LC-ωPBE-D3(BJ)/SMD//B3LYP-D4 predicts that the aqueous cleavage of the Si-Ge bond of SiF3-Ge(GeH3)3 (a cluster model of SiGe) by HF2⁻ (3 further explicit waters, etchant at 1 mol/L, associative path) (remark: this method missed its lab check) has a complexation free energy at 25 °C (reactant complex minus separated reactants) of 30.1 kJ/mol, a relative free energy ΔG of the adduct IM1 at 25 °C (separated reactants taken as zero) of -4.9 kJ/mol, a Gibbs free energy of TS2 (Si–F bond formation with H transfer) relative to the separated reactants at 25 °C of 20.1 kJ/mol, a ΔG(separated reactants → adduct Int2) at 25 °C of 0.5 kJ/mol, an INT3 free energy at 25 °C referenced to infinitely separated reactants (after bond scission, with a new group on the reaction center) of 15.4 kJ/mol and a relative Gibbs energy of the post-reaction complex (25 °C, separated reactants as zero) of -109.8 kJ/mol. r2SCAN-D4/SMD//B3LYP-D4 gives aqueous Al-N scission with the HF/H3O⁺ pair as the etchant (AlF2(H2O)-NHAl(OH)2(H2O) cluster for AlN) (3 additional explicit water molecules, 1 M preassociated etchant, incoming ligand binds to the metal first) (remark: this method missed its lab check; includes the metal's uptake of water; the metal may hold too few waters; forms with a further bridge, which can be much lower, were left out) a complexation free energy at 25 °C (reactant complex minus separated reactants) of -57.0 kJ/mol, a Gibbs free energy difference ΔG at 25 °C of transition state 1 (Al-F formation accompanied by H transfer) with respect to the sum of the isolated reactants of -50.1 kJ/mol, a ΔG(separated reactants → intermediate) at 25 °C, with the bond still intact and a new ligand other than water on the metal of -78.9 kJ/mol, a free energy of the second transition state (Al–N bond breaking) relative to the isolated reactants at 25 °C of -24.4 kJ/mol and a relative Gibbs energy of the post-reaction complex (25 °C, separated reactants as zero) of -140.1 kJ/mol. ωB97M-V/SMD//B3LYP-D4 gives the aqueous cleavage of the Ga-O bond of GaCl2(H2O)-OGa(OH)2(H2O) (a cluster model of Ga2O3) by F⁻ (3 further explicit waters, etchant at 1 mol/L, a path on which the metal first binds the new group) (remark: this method missed its lab check; includes the metal's uptake of water; the metal may hold too few waters; forms with a further bridge, which can be much lower, were left out) a complexation free energy at 25 °C (reactant complex minus separated reactants) of 0.2 kJ/mol, a ΔG of TS1 for Ga-F bond formation at 25 °C with respect to the separate reactants of 15.4 kJ/mol, a ΔG(separated reactants → intermediate) at 25 °C, with the bond still intact and a new ligand other than water on the metal of -18.4 kJ/mol, a free energy of the second transition state (Ga–O bond breaking) relative to the isolated reactants at 25 °C of 7.0 kJ/mol and a relative Gibbs energy of the post-reaction complex (25 °C, separated reactants as zero) of -7.4 kJ/mol. PBE0-D3(BJ)/SMD//B3LYP-D4 gives the Ge–Ge bond-breaking reaction between water and GeH(GeH3)(OH)-GeH3 (a cluster representing germanium) under aqueous conditions with H3PO4 as the assisting species (explicit solvation by 3 extra waters, 1 molar etchant, direct channel, not via an adduct) (remark: this method missed its lab check) a complexation free energy at 25 °C (reactant complex minus separated reactants) of 18.5 kJ/mol, a ΔG‡ relative to separated reactants at 25 °C (TS1: Ge–O forming, Ge–Ge breaking, H transfer) of 145.8 kJ/mol, a Gibbs free energy change from the separated reactants to the bond-cleaved intermediate bearing a new group on the central atom at 25 °C of 136.2 kJ/mol and a relative Gibbs energy of the post-reaction complex (25 °C, separated reactants as zero) of 23.1 kJ/mol. PBE0-D3(BJ)/SMD//B3LYP-D4 gives aqueous Mo-O scission with F⁻ as the etching species (MoO2(OH)-OMoO2OH cluster for MoO3) (without additional explicit water molecules, etchant 1 mol L⁻¹, route in which the metal binds the incoming group first) (remark: this method missed its lab check; includes the metal's uptake of water; the metal may hold too few waters; with so few waters the separated reactants lie too high, so the etchant seems too reactive; forms with a further bridge, which can be much lower, were left out) a complexation free energy at 25 °C (reactant complex minus separated reactants) of -96.8 kJ/mol, a Gibbs free energy difference ΔG at 25 °C of transition state 1 (Mo-F formation accompanied by H transfer) with respect to the sum of the isolated reactants of -77.6 kJ/mol, a ΔG(separated reactants → intermediate) at 25 °C, with the bond still intact and a new ligand other than water on the metal of -101.2 kJ/mol and a relative Gibbs energy of the post-reaction complex (25 °C, separated reactants as zero) of -98.1 kJ/mol. r2SCAN-D4/SMD//B3LYP-D4 predicts that Zr-O bond breaking by OH⁻(aq) in ZrO2 modeled as a Zr(OH)3-OZr(OH)3 cluster (hydrolytic pathway, 1 M etchant, 2 added explicit waters) (remark: this method missed its lab check; includes the metal's uptake of water; the metal may hold too few waters; forms with a further bridge, which can be much lower, were left out) has a complexation free energy at 25 °C (reactant complex minus separated reactants) of -90.7 kJ/mol, a Gibbs energy of the activated complex for zirconium–oxygen bond rupture minus that of the isolated reactants at 25 °C of -48.8 kJ/mol and a relative Gibbs energy of the post-reaction complex (25 °C, separated reactants as zero) of -60.9 kJ/mol. LC-ωPBE-D3(BJ)/SMD//B3LYP-D4 gives Ti-O bond breaking by H2O in the water-solvated Ti(OH)3-OTi(OH)3 cluster model of TiO2 (hydrolytic cleavage in neat water with 4 additional explicit waters) (remark: this method missed its lab check; includes the metal's uptake of water; the metal may hold too few waters; forms with a further bridge, which can be much lower, were left out) a complexation free energy at 25 °C (reactant complex minus separated reactants) of 7.6 kJ/mol, a Gibbs energy of the activated complex for titanium–oxygen bond rupture minus that of the isolated reactants at 25 °C of 38.2 kJ/mol and a relative Gibbs energy of the post-reaction complex (25 °C, separated reactants as zero) of 36.2 kJ/mol. ωB97M-V/C-PCM//B3LYP-D4 predicts that H3PO4-mediated Ge–Si bond hydrolysis in GeH(OH)2–SiH3 (SiGe cluster model) in water (explicit solvation by 3 extra waters, 1 molar etchant, direct channel, not via an adduct) (remark: this method missed its lab check) has a complexation free energy at 25 °C (reactant complex minus separated reactants) of 4.9 kJ/mol, a G(TS1) − G(separated reactants) at 25 °C (forming Ge–O and breaking Ge–Si with H transfer) of 170.1 kJ/mol, a Gibbs free energy change from the separated reactants to the bond-cleaved intermediate bearing a new group on the central atom at 25 °C of 162.7 kJ/mol, a Gibbs free energy of TS2 (2 H transfers) relative to the separated reactants at 25 °C of 180.3 kJ/mol and a relative Gibbs energy of the post-reaction complex (25 °C, separated reactants as zero) of -16.4 kJ/mol.